[rev-vdW-DF2] hydroxylated α-Al₂O₃(0001) surface with 15.3 bridging OH groups per nm², band of the symmetric C-H stretch of CH2 bonded to two C (one mode per cell) at the reacting site after the step Ru(chd)(CO)3 → Ru(chd)(CO)2* + CO (chd = 1,3-cyclohexadiene), cell covering 1.4 square nanometres (remark: such values missed their lab check in r2SCAN+rVV10; the product may have lower forms): harmonic frequency ω = 2918 cm-1
[rev-vdW-DF2] amorphous InGaZnO₄ slab bearing 6.9 OH per square nanometer of surface, band of the bend of OH bonded to Mo (mixed with the torsion of OH bonded to Mo; one mode per cell) at the reacting site after the step O-MoO2Cl* + H2O → O-MoO2(OH)* + HCl (earlier: MoO2Cl2 binds at O-H and loses Cl as HCl), cell covering 1.2 square nanometres (remark: such values missed their lab check in r2SCAN+rVV10; one small patch, and a learned potential made the glass; the product may have lower forms): harmonic frequency ω = 1095 cm-1
[HSE06 at r²SCAN's lattice] m-ZrO₂, silicon–hafnium defect pair (Si(Zr)–Hf(Zr)), charge 0, C1 symmetry, local vibrational mode: the 2nd highest of 3 (remark: its lab check passed, but had no case like this; the structure may be metastable in r2SCAN; may lie within the host's longitudinal optical band): harmonic frequency ω = 866 cm-1
[r²SCAN+rVV10] Ge(111), with one H on each top Ge atom, band of the torsion of CH3 bonded to N (mixed with the skeletal bend at Hf bonded to Ge and three N; Hf-N stretch of N bonded to two C and Hf; 5 modes per cell) at the reacting site after the step Ge-H* + Hf(NMe2)4 → Ge-Hf(NMe2)3* + HNMe2, 1.2 nm² cell (remark: the product may have lower forms): intensity-weighted mean harmonic frequency = 338 cm-1, harmonic wavenumber with deuterium substituted for hydrogen = 259 cm-1
[r²SCAN+rVV10] pristine Si(100) in the p(2×2) asymmetric-dimer structure, gain peak (mostly the wag of CH2 bonded to C and N) in the infrared difference spectrum (after less before, reacting groups only, field normal to the surface, 20 cm-1 line width) of the step Hf(NEtMe)4 → Hf(NEtMe)3* + NEtMe*, cell covering 1.2 square nanometres (remark: the product may have lower forms): harmonic frequency ω = 1385 cm-1
[rev-vdW-DF2] β-phase Si₃N₄ (0001) surface with areal densities of 6.0 NH₂/nm² and 6.0 NH/nm², band of the scissor of CH2 bonded to C and Ru (mixed with the antisymmetric deformation of CH3 bonded to C; 2 modes per cell) at the reacting site after the step Ru(dmbd)(CO)3 → Ru(dmbd)(CO)2* + CO (dmbd = 2,3-dimethylbutadiene), cell covering 1.5 square nanometres (remark: such values missed their lab check in r2SCAN+rVV10; the product may have lower forms): intensity-weighted mean harmonic frequency = 1445 cm-1
[r²SCAN+rVV10] amorphous HfO₂ slab bearing 6.7 OH per square nanometer of surface, band of the O-H stretch of hydrogen-bonded OH bonded to two Hf (the lower in wavenumber of 2 such; one mode per cell) at the reacting site after the step O-H* + MoO2Cl2 → O-MoO2Cl* + HCl, cell covering 1.2 square nanometres (remark: such values missed their lab check in r2SCAN+rVV10; one small patch, and a learned potential made the glass; the product may have lower forms): harmonic frequency ω = 3585 cm-1, harmonic wavenumber with deuterium substituted for hydrogen = 2611 cm-1
[rev-vdW-DF2] (001)-oriented monoclinic WO₃ with a bare surface, band of the Mo-Cl stretch of Cl bonded to Mo (mixed with the W-O stretch of O bonded to Mo and W; one mode per cell) at the reacting site after the step MoO2Cl2 → MoO2Cl* + Cl*, cell covering 1.1 square nanometres (remark: such values missed their lab check in r2SCAN+rVV10; the product may have lower forms): harmonic frequency ω = 460 cm-1
[r²SCAN+rVV10] (101) surface of α-cristobalite SiO₂ with 4.9 Q³ silanols/nm², band of the Si-O stretch of OH bonded to Hf and Si (mixed with the C-C stretch of CH3 bonded to C; one mode per cell) at the reacting site after the step O-H* + Hf(OiPr)4 → O-Hf(OiPr)3* + iPrOH, cell covering 1.6 square nanometres (remark: such values missed their lab check in r2SCAN+rVV10; the product may have lower forms): harmonic frequency ω = 868 cm-1
[RPBE at r²SCAN's lattice] bixbyite In₂O₃, silicon–gallium defect pair (Si(In)–Ga(In)), charge +1, C1 symmetry, local vibrational mode: the 2nd highest of 4 found about its light atoms, mainly a stretch of O-Si (remark: its lab check passed, but had no case like this): harmonic frequency ω = 732 cm-1
[DFT (r2SCAN)] cubic Y2O3 [Ia-3], Si on Y's site next to Zr on Y's site, charge 0, C1 symmetry, local vibrational mode: the highest of 3 (remark: its lab check passed, but had no case like this): harmonic frequency ω = 757 cm-1, harmonic wavenumber for ²⁸Si → ³⁰Si isotopic substitution at the Si atom of the defect = 747 cm-1, harmonic wavenumber after ¹⁶O → ¹⁸O isotopic substitution of one oxygen atom 1.70 Å from the defect's silicon = 745 cm-1
[hybrid DFT (HSE06)] 2H-WSe₂, vacancy–nitrogen defect pair (V(Se)–N(Se)), 2H polytype, at the measured lattice, charge +1, C3v symmetry, local vibrational mode: the highest of 2, 2-fold degenerate: harmonic frequency ω = 733 cm-1
[rev-vdW-DF2] bare Au(111), band of the antisymmetric Si-C stretch of CH3 bonded to Si (mixed with the rock of CH3 bonded to Si; one mode per cell) at the reacting site after the step SiMe3(NMe2) → SiMe3* + NMe2*, 1.2 nm² cell (remark: such values missed their lab check in r2SCAN+rVV10; the real surface's full reconstruction is left out; the product may have lower forms): harmonic frequency ω = 659 cm-1
[RPBE at r²SCAN's lattice] β-Ga2O3 [C2/m], Be on Ga's site next to a vacancy of O, charge +1, at a 4-fold site of Ga and a 3-fold site of O, Cs symmetry, local vibrational mode: the highest of 2 (remark: its lab check passed, but had no case like this): harmonic frequency ω = 953 cm-1
[DFT-PBEsol] ZB ZnS(110) at a coverage of 1 H₂S per top-layer Zn (2/3 as H₂S*, 1/3 as SH* + H*), band of the S-H stretch of weakly hydrogen-bonded SH2 bonded to Zn (the higher in wavenumber of 2 such; one mode per cell) at the reacting site before the step S-H* + MoO2Cl2 → S-MoO2Cl* + HCl, cell covering 1.2 square nanometres: harmonic frequency ω = 2203 cm-1
[HSE06 at r²SCAN's lattice] GaAs, sulfur–magnesium defect pair (S(As)–Mg(Ga)), charge 0, C3v symmetry, local vibrational mode: the 2nd highest of 2, 2-fold degenerate: harmonic mode frequency ω (64-site supercell, Brillouin zone sampled at one point) = 325 cm-1
[DFT (r2SCAN)] CdTe, hydrogen–vacancy defect pair (Hᵢ–V(Cd)), charge +1, Cs symmetry, local vibrational mode: the highest of 3 found about its light atoms, mainly a stretch of Te-H: harmonic frequency ω = 2077 cm-1, harmonic mode frequency ω (64-site supercell, Brillouin zone sampled at one point) = 2075 cm-1, harmonic frequency with the defect's H replaced by D = 1475 cm-1
[PBEsol at r²SCAN's lattice] 4H-SiC, scandium–boron defect pair (Sc(Si)–B(Si)), 4H polytype, charge 0, C1 symmetry, local vibrational mode: the 2nd highest of 3, mostly of atoms other than the defect's B, in a phonon gap (remark: its lab check passed, but had no case like this): harmonic frequency ω = 670 cm-1
[DFT (r2SCAN)] AlAs, substitutional oxygen impurity at the arsenic site (O(As)), charge -1, Cs symmetry, local vibrational mode: the 6th highest of 8, in a phonon gap (remark: its lab check passed, but had no case like this): harmonic frequency ω = 244 cm-1, ω_harm (¹⁶O→¹⁸O at defect O) = 237 cm-1
[PBEsol at r²SCAN's lattice] GaN, magnesium–indium defect pair (Mg(Ga)–In(Ga)), charge -1, Cs symmetry, local vibrational mode: the 2nd highest of 3, in a phonon gap (remark: its lab check passed, but had no case like this): harmonic frequency ω = 357 cm-1
[PBEsol at r²SCAN's lattice] AlN, silicon–gallium defect pair (Si(Al)–Ga(Al)), charge -1, Cs symmetry, local vibrational mode: the only one, mainly a stretch of N-Si: harmonic mode frequency ω (72-site supercell, Brillouin zone sampled at one point) = 948 cm-1
[DFT (r2SCAN)] ZnO, lithium–magnesium defect pair (Liᵢ–Mg(Zn)), charge +1, Cs symmetry, local vibrational mode: the 3rd highest of 5, in a phonon gap (remark: its lab check passed, but had no case like this): harmonic frequency ω = 313 cm-1, harmonic frequency with ²⁶Mg replacing ²⁴Mg at the defect's Mg site = 308 cm-1
[DFT (r2SCAN)] CuAu-type In₀.₅Ga₀.₅As, zinc–silicon defect pair (Zn(Ga)–Si(Ga)), In and Ga in alternate (001) planes (the real alloy is mostly random), charge 0, Cs symmetry, local vibrational mode: the highest of 3: harmonic frequency ω = 366 cm-1, harmonic mode frequency ω (64-site supercell, Brillouin zone sampled at one point) = 367 cm-1, harmonic wavenumber for ²⁸Si → ³⁰Si isotopic substitution at the Si atom of the defect = 356 cm-1
[rev-vdW-DF2] bare Ru(0001), band of the rock of CH2 bonded to three Ru (mixed with the wag of CH2 bonded to three Ru; one mode per cell) at the reacting site after the step Me* → CH2* + H* (earlier: Me is adsorbed alone), 1.0 nm² cell (remark: such values missed their lab check in r2SCAN+rVV10; the product may have lower forms): harmonic frequency ω = 659 cm-1